Simulation summary

* Zn₇S₆Te [R3m], neutral Te_Zn (site 2 of 7), 42-atom supercell: r2SCAN+D3(BJ) calculated energy gap between occupied and unoccupied states 0.086 eV
* Sb₃Te₄ [Cmmm]: r2SCAN (remark: doubtful: the k-mesh, or the interpolation on it, may be too coarse) cell parameter a 8.890 Å, unit-cell edge length c 4.355 Å
* lacroixite (NaAlPO₄F), Ge_P, 1 in every 4 substituted: r2SCAN substitutional energy 5.39 eV
* Ba₂Mg₂ScBi₄(001) surface [C2/m], 21.6-Å-thick slab: mBEEF calculated Eg 0.00 eV
* Ir₂Co(100) surface [C2/m], 18.6-Å-thick slab: r2SCAN+rVV10 N(E) within ~0.2 eV of EF 0.997 states/eV per atom, spin polarisation near the Fermi level -8.93 %, highest spin moment of any atom 2.129 μB
* hexagonal diamond Si(101̄1) surface [P6₃/mmc], film thickness: 7.3 Å, termination: H: HSE12s calculated Eg (direct) 2.078 eV; vs measured: bulk Si (Fd-3m): smallest direct gap 3.48 eV
* Mg₂Y₃Sc [P4/mmm], neutral v_Y (next to 8 Mg and 6 Y), 54-atom host supercell, chemical potentials taken from the elemental phases: r2SCAN formation energy 1.87 eV
* Ba5InAl5 [P-6m2], Sn substituting for Al (4-fold site), 1 in 15: MS-B86bl (remark: doubtful: it includes the strain energy of another functional's geometry) substitutional energy -0.59 eV
* Ba₂MgPtO₆ [Fm3̄m], neutral v_Ba, 30-atom supercell: TM N(E) within ~0.4 eV of EF 0.735 states/eV per atom
* SrIrBN(100) surface [P4/nmm], 13.1-Å-thick slab: r2SCAN mean nearest-neighbour distance 1.902 Å, slab thickness between the outermost nuclei 11.31 Å, minimum interatomic distance 1.343 Å
* VCl₃ [R3̄], freestanding sheet, number of layers: 2: vdW-DF2 N(E) within ~0.2 eV of EF 0.970 states/eV per atom, spin polarisation near the Fermi level 100 %, highest spin moment of any atom 1.881 μB
* Ti₂VO₆(001) surface [Pnnm], 12.4-Å-thick slab: HSE06 electron affinity (EA) 3.34 eV
* La₂Pd₆Sn(101̄1) surface [P3̄m1], 7.7-Å-thick slab: r2SCAN+SOC calculated Eg 0.00 eV
* SrRu₂Ge₂(001) surface [Fddd], 9.7-Å-thick slab: r2SCAN electron work function 3.28 eV
* Pt2PdIn4 [R-3m], (10-11) surface, 10.8 Å film: r2SCAN electron work function 4.07 eV
* La₂MnAuN [P4/mmm]: SevenNet-0 (machine-learned potential) VRH shear modulus G 22.90 GPa, polycrystalline Young's modulus (Hill) 61.67 GPa, single-crystal elastic constant C11 122.0 GPa, single-crystal elastic constant C12 47.37 GPa, single-crystal elastic constant C13 39.56 GPa, single-crystal elastic constant C33 106.8 GPa